r²SCAN+D3(BJ)-ATM predicts that monoclinic YNbO₄ (P2/c, No. 13) has an electron band mass of 1.98 m0.

BLYP gives orthorhombic FeMn₂Pt₂Ni₄ (Immm, No. 71) (remark: not the ground state) a total magnetic moment per atom of 1.1 μ_B/atom.